First-principles data

Formula & Symmetry & Method & Calculated lowest direct bandgap [eV] \\
\hline
SbAsO3 & P2_1/c & HSE06+D3 & 4.727 \\